Simulation summary

CoTeI (Pmmn), +0.8% uniaxial strain along [100]; LDA (remark: without LO-TO splitting); highest Γ-point phonon frequency 254 1/cm
Sr2LuSbO6 (No. 12); SevenNet-0 (machine-learned potential); ΔH_f -2.77 eV per atom
ordered AlP0.5As0.5 (No. 26), +1% [100] uniaxial strain; PET-OMat-S (machine-learned potential); atomic volume 22.3 Å^3/atom
HgZn4STe4 (R3m); r2SCAN; atomic volume 28.0 Å^3/atom